Computed values

HSE run on CeScSi (I4/mmm), -3% biaxial strain in the (001) plane (remark: doubtful) finished: energy relative to the unstrained cell = 23.42 meV/atom, mean in-plane stress, positive in tension = -5.140 GPa
r2SCAN+D3(BJ)-ATM run on BiScLuTe (P1, triclinic) finished: density of states within about 0.4 eV of the Fermi level = 0.509 states/eV per atom, energy of mixing from Sc2BiTe and Lu2BiTe in the R-3m structure = -0.185 meV/atom